Crystal, Symmetry, experimental value, Method, Calculated bandgap [eV]
GeSi5, Imm2, -, GW (G0W0 from PBE), 1.03
TiSi5N8, R-3m, -, LDA, 0.75
KTO, R3m, "KTaO3 (perovskite, Pm-3m): band gap 3.6 eV", HSE, 3.47
rock-salt aluminum nitride, -, "AlN (wurtzite, P63mc): band gap 6.2 eV (298 K)", AM05, 4.58